Calculations on InGa3PBi3 (space group P3m1) with HSE06 yield a heat of formation of 0.0 eV atom⁻¹.

Calculations on K2Zn2PAs (space group P-6m2) with WC yield a heat of formation of -0.4 eV atom⁻¹.

Calculations on LaAu5Zn (space group I-4m2) with mBEEF yield a heat of formation of -0.6 eV atom⁻¹.

Calculations on Au3GaSb2 (space group I4/mmm) with r2SCAN yield a heat of formation of 0.0 eV atom⁻¹.

Calculations on NbMoN (space group Pmn2_1) with r2SCAN+SOC yield a heat of formation of -0.7 eV atom⁻¹.

Calculations on SrPb2F6 (space group Immm) with RPA@r2SCAN yield a heat of formation of -3.0 eV atom⁻¹.

With r2SCAN, we obtain for AlHfBi (space group P4/nmm) a heat of formation of -0.2 eV atom⁻¹.

Calculations on MgCdZn4Te6 (space group Pmm2) with PBEsol yield a heat of formation of -0.5 eV atom⁻¹.